DFT (r2SCAN) predicts that In5AsSb4 (Cm) has a lattice constant a of 15.16 angstrom, a b lattice parameter of 4.585 angstrom and a cell parameter along the c axis of 11.20 angstrom.
DFT (r2SCAN) gives tetragonal Ga₂AsBi (I4̄2d, tetragonal) a lattice constant a of 6.019 angstrom and a cell parameter along the c axis of 11.92 angstrom.
DFT (r2SCAN) predicts that La substituting for Zr (site 1 of 4) in Zr5Te6 (P-3m1) (1 in 15) has a lattice constant a of 11.99 angstrom, a cell parameter along the c axis of 7.115 angstrom, an average distance from the impurity site to the 6 nearest atoms of 3.152 angstrom and a relative change in mean atomic volume of 2.436 %.
DFT (r2SCAN) predicts that a sodium atom occupying a strontium lattice site (Na_Sr) (site 1 of 2) in rhombohedral BaSr₂Cu (R3m, rhombohedral) (1 of 14 replaced) has a lattice constant a of 4.448 angstrom, a cell parameter along the c axis of 32.41 angstrom, an average distance from the impurity site to the 3 nearest atoms of 2.978 angstrom and a relative change in mean atomic volume of -1.496 %.